LaMn2 (Fd-3m), on the lattice of LaAl2 / HSE / calculated bandgap: 0.00 eV
Cs2KHSe2O8 (C2/m) / GW (G₀W₀@HSE06) / calculated bandgap: 7.92 eV
BaCaAg2As2 (P-3m1), +1.5% uniaxial strain along [11-20] / r²SCAN0 / calculated bandgap: 1.35 eV
orthorhombic IrTa (Pmma, #51) / optB86b-vdW / calculated bandgap: 0.00 eV
K2InAsI6 (R3) / HSE / calculated bandgap: 0.99 eV
tetragonal CFN (I4mm, #107) / revM06 / calculated bandgap: 9.41 eV
orthorhombic AuRbSe (Cmcm, #63), +1% biaxial strain in the (001) plane / HSE / calculated bandgap: 2.68 eV
orthorhombic GaAlZn<sub>2</sub>Au<sub>4</sub>La<sub>2</sub> (C222, #21), +1.8% shear strain between [100] and [010] / HSE / calculated bandgap: 0.00 eV
triclinic C<sub>5</sub>H<sub>4</sub>N<sub>2</sub>O<sub>3</sub>S<sub>2</sub> (P-1, #2), at 2 GPa / HSE06+D3 / calculated bandgap: 3.01 eV
trirutile lithium hexafluorotitanate, at 9 GPa / evGW@r²SCAN (remark: doubtful: differences from other cells or methods may come from unequal k-meshes, smearings or other settings) / calculated bandgap: 11.13 eV
FeMoCo16 (C2/m) / HSE / calculated bandgap: 0.00 eV
Ti4AlN3 (P63/mmc), +1% biaxial strain in the (10-10) plane / r²SCAN+D3(BJ) / calculated bandgap: 0.00 eV [observed: unstrained Ti4AlN3 (P63/mmc): band gap = 0 eV (a metal, no gap)]